DFT results

Q: What does r²SCAN+rVV10 give for a hexagonal wurtzite Al0.67Sc0.33N(0001) slab between the Ti-terminated (111) surfaces of two TiN electrodes shorted together (8 cation planes thick, ordered alloy with zigzag chains of the rarer cation, rock-salt TiN strained to fit the film, abrupt single-domain model, with Ta in place of the metal of the electrode's first plane at its top interface, polarized toward the top interface, at the interface that the polarization points away from) (remark: not checked against measurements; the electrode is strained by up to 5.6%)?
A: The number of contacts per unit area between film Sc and electrode Ti atoms is 14.5 per nm², the minimum d(Sc–Ti) across the interface (film Sc, electrode Ti) is 2.69 angstrom and the mean separation of film Sc and electrode Ti atoms in contact across the interface is 3.18 angstrom.